DFT results

SnNi6Sb in P-6m2, hexagonal by PBEsol → E_f -0.20 eV atom⁻¹
ordered In1.5Al0.5Te3 in R3, rhombohedral by MS-PBEl → E_f -0.26 eV atom⁻¹
AcSr2NaTe2Se2 in P2/m, monoclinic by MACE-MPA-0 (machine-learned potential) → E_f -1.73 eV atom⁻¹
Mn3Ir3CrV in P-6m2, hexagonal by MACE-MPA-0 (machine-learned potential) → E_f -0.24 eV atom⁻¹
AuPdCuSn in I-4m2 by PBEsol → E_f -0.22 eV atom⁻¹
La2Au4ZnGaIn2 in C222 by PBEsol+D3(BJ) (remark: doubtful: it includes the strain energy of another functional's geometry) → E_f -0.58 eV atom⁻¹
ordered CuGaS0.5Te1.5 in C2, monoclinic by r²SCAN+SOC → E_f -0.40 eV atom⁻¹
AlAgAu2 in P4/mmm, tetragonal by r2SCAN → E_f -0.25 eV atom⁻¹
Y3NbRu4 in P4/mmm by PBEsol → E_f -0.27 eV atom⁻¹
Zn6Pt3CuMg2 in Imm2, orthorhombic by PBEsol → E_f -0.39 eV atom⁻¹
Sr3As2O8 in R-3m by r2SCAN → E_f -2.52 eV atom⁻¹; vs measured: formation enthalpy = -800.7 kcal/mol (single crystal, 298 K)
barium lutetium tantalate (Ba2LuTaO6) in Fm-3m, cubic by MACE-MPA-0+D3(BJ) (machine-learned potential) → E_f -3.46 eV atom⁻¹
SnNbS2Se2 in P-6m2, hexagonal by r²SCAN+D3(BJ) → E_f -0.63 eV atom⁻¹
PbCd2MgSSe3 in Pm, monoclinic by LDA → E_f -0.66 eV atom⁻¹
Ta2Ag4AsPO12 in P1, triclinic by SevenNet-l3i5 (machine-learned potential) → E_f -1.62 eV atom⁻¹
ZrCuY3S7 in P63mc, hexagonal by PET-MAD-S 1.6 (machine-learned potential) → E_f -1.98 eV atom⁻¹